Cd3Be3S5Se in P3m1, +2% uniaxial strain along [0001] by PET-MAD-S 1.6 (machine-learned potential) => energy relative to the unstrained cell 3.389 meV/atom, uniaxial stress, positive in tension 2.739 GPa
Ba2Zr2Ti3O12 in R-3, +3% uniaxial strain along [11-20] by SevenNet-l3i5+D3(BJ) (machine-learned potential) => energy relative to the unstrained cell 6.247 meV/atom, uniaxial stress, positive in tension 5.154 GPa